formula & symmetry & system & functional & remark & theoretical direct band gap [eV] & measured \\
\hline
Pb2ZrTiO6 & P4/mmm & - & mBJ & - & 2.981 & - \\
Zr3Si3N8 & C2 & at 8 GPa & HSE06@PBE & - & 2.810 & - \\
Cd2SSe & #156 & - & HSE06 & - & 1.805 & - \\
cubic CsSnBr3 & Pm-3m & +2.4% biaxial strain in the (111) plane & GW (G0W0@PBE) & - & 0.802 & - \\
Sn2GeSeTe2 & #164 & +1.6% (0001) biaxial strain & PBE & doubtful: the gap is so narrow that the bands may be crossed or inverted & 0.081 & - \\
titanium oxide TiO2 & #225 & constrained to the ZrO2 lattice & PBE & - & 1.448 & unstrained TiO2 (anatase, I41/amd): smallest direct gap = 3.5 eV \\
Al3PAs2 & Imm2 & - & PBE & - & 1.617 & - \\
4H-SiC & - & initialized in form 1 of P63mc & revTPSS & - & 3.187 & SiC (3C, F-43m): smallest direct gap = 6.0 eV (298 K) \\